Simulation summary

Within r2SCAN, monoclinic La₂IrO₆ (No. 14) is found to have a net moment of 0.0 μB per atom.

orthorhombic Mo₇S₁₃ (No. 31) was studied in r2SCAN+D4, where its net moment equals 0.0 μB per atom.